r2SCAN meta-GGA predicts that YMn2GeSi (space group I4mm, No. 107) has a D(E) averaged from about 0.2 eV below to about 0.2 eV above EF of 0.570 states/eV per atom, a spin polarization around the Fermi energy of -20.33 % and a maximum local spin moment of 2.599 μ_B. r²SCAN+rVV10 gives barium iron tantalate (Ba2FeTaO6) (space group P4/mmm, No. 123) ((001)-plane biaxial strain: +0.8%) (remark: not the ground state) a D(E) averaged from about 0.2 eV below to about 0.2 eV above EF of 0.141 states/eV per atom, a spin polarization around the Fermi energy of -68.82 % and a maximum local spin moment of 4.025 μ_B. r²SCAN-L predicts that CoPtAs (space group P4/nmm, No. 129) has a D(E) averaged from about 0.2 eV below to about 0.2 eV above EF of 0.293 states/eV per atom. r²SCAN+rVV10 predicts that Mo2AlN (space group P63/mmc, No. 194) ((11-20)-plane biaxial strain: +1%) has a D(E) averaged from about 0.2 eV below to about 0.2 eV above EF of 0.602 states/eV per atom. DFT-LDA gives InGa2 (space group I4/mmm, No. 139) (remark: doubtful) a D(E) averaged from about 0.2 eV below to about 0.2 eV above EF of 0.356 states/eV per atom and a Fermi-surface average of vF of 12.85 10⁵ m/s. optB88-vdW predicts that SrMg2InGe (space group I4mm, No. 107) has a D(E) averaged from about 0.2 eV below to about 0.2 eV above EF of 0.267 states/eV per atom. DFT (PBEsol) predicts that La4Sc2O (space group I4/mmm, No. 139) has a D(E) averaged from about 0.2 eV below to about 0.2 eV above EF of 1.317 states/eV per atom. DFT-LDA predicts that Ta4SnC2Se (space group P-6m2, No. 187) (under uniaxial strain of +3% in the [1-100] direction) has a D(E) averaged from about 0.2 eV below to about 0.2 eV above EF of 0.358 states/eV per atom. r2SCAN meta-GGA gives TaNi4 (space group R-3m) a D(E) averaged from about 0.2 eV below to about 0.2 eV above EF of 1.151 states/eV per atom, a spin polarization around the Fermi energy of -58.72 %, an arithmetic mean of the Voigt and Reuss shear moduli of 64.13 GPa, a Hill-averaged Young's modulus of 173.1 GPa, an elastic stiffness c11 of 285.3 GPa and an elastic stiffness c12 of 157.0 GPa. DFT-LDA predicts that Sr4GaSi3 (space group Pmm2, No. 25) has a D(E) averaged from about 0.2 eV below to about 0.2 eV above EF of 0.368 states/eV per atom. r2SCAN meta-GGA gives Ti2NiLi5 (space group I4/mmm, No. 139) (lattice parameters set to Ti2NiZn5 values) a D(E) averaged from about 0.2 eV below to about 0.2 eV above EF of 0.934 states/eV per atom. HSE06 hybrid DFT predicts that FeNiCu2 (space group P4mm, No. 99) has a D(E) averaged from about 0.2 eV below to about 0.2 eV above EF of 0.293 states/eV per atom, a spin polarization around the Fermi energy of -26.15 % and a maximum local spin moment of 3.065 μ_B. rev-vdW-DF2 gives LaPd3Ge (space group Imma, No. 74) a D(E) averaged from about 0.2 eV below to about 0.2 eV above EF of 0.553 states/eV per atom. DFT-LDA gives Sc4Co3 (space group R-3m, No. 166) (lattice parameters set to Sc4Ir3 values) a D(E) averaged from about 0.2 eV below to about 0.2 eV above EF of 0.710 states/eV per atom. r2SCAN meta-GGA predicts that CdTiVO4 (space group Cm, No. 8) (lattice parameters set to MnTiVO4 values) has a D(E) averaged from about 0.2 eV below to about 0.2 eV above EF of 0.297 states/eV per atom, a spin polarization around the Fermi energy of 86.68 % and a maximum local spin moment of 2.223 μ_B. DFT-LDA predicts that Hf5TaNbC3 (space group P3m1) has a D(E) averaged from about 0.2 eV below to about 0.2 eV above EF of 0.598 states/eV per atom.